Ba2P in Cmce, Sr substituting for Ba, 1 in 16 | DFT (PBEsol) | N(E) within ~0.4 eV of E_F 0.686 states/eV per atom
hexagonal Mg3Ir2RhGa3 in P-62m, (10-10) surface plane, 6.3 Å film | DFT (LDA) | vacuum work function 4.2 eV
hexagonal IrSb in P63/mmc, (11-20) surface plane, 10.0 Å film | optPBE-vdW | N(E) within ~0.2 eV of E_F 0.508 states/eV per atom
Y5AuTe4, film, in (001) orientation,, about 9 Å thick (on the ordered crystal's own axes) | DFT (PBEsol) | vacuum work function 3.2 eV
tetragonal Ta5Rh in P4/mmm, Nb-for-Ta substitution (site 2 of 3), 1 in 20 | hybrid DFT (HSE06) | substitution energy E_sub 0.1 eV
triclinic Ga7P3AsSb3 in P1, neutral missing Ga atom (site 2 of 7), 42-atom cell, from the pure elements | vdW-DF2 (remark: doubtful: it includes the strain energy of another functional's geometry) | defect formation energy 0.9 eV
rhombohedral TaNb2WC3 in R3m | HSE12s | N(E) within ~0.4 eV of E_F 0.358 states/eV per atom
CaZn3Al in I4mm, In substituting for Zn (4-fold site), 1 in 15 | DFT (r2SCAN) | substitution energy E_sub -0.1 eV
Hf2TiSe2Te4 in C2/m, sheet, 2 layers | r2SCAN+D3(BJ) | energy of cleavage 0.4 J m-2
2H-NbSe2 in P63/mmc, Br substituting for Se, 1 in 16 | HSE06+D3(BJ) (remark: doubtful: the cells may differ in a second way, such as a distortion that only some of them made, so their differences needn't come from the stated change) | N(E) within ~0.4 eV of E_F 0.434 states/eV per atom
ZnO in F-43m, Ru substituting for Zn, 1 in 16 | AK13 (remark: doubtful: the run may have ended in a false, metastable or unconverged electronic or spin state) | net spin magnetic moment per cell 4.031 μB
monoclinic Cr3Rh4 in C2/m | SOGGA11 | N(E) within ~0.4 eV of E_F 1.210 states/eV per atom
cubic PdGeTe in P213 | DFT (r2SCAN) | N(E) within ~0.4 eV of E_F 0.298 states/eV per atom
TaNb2, film, in (001) orientation,, about 10 Å thick, with Hf for the outermost Nb | HSE12 (remark: doubtful) | N(E) within ~0.2 eV of E_F 0.980 states/eV per atom
Cd2SnGeP4 in I-4, (100) surface, 14.5 Å film | DFT (r2SCAN) | average nearest-neighbor distance 2.397 angstrom | distance between the top and bottom atomic planes of the slab 14.54 angstrom | closest atom–atom distance 2.209 angstrom
V4Pt in R-3m | TASK | calculated bandgap 0.0 eV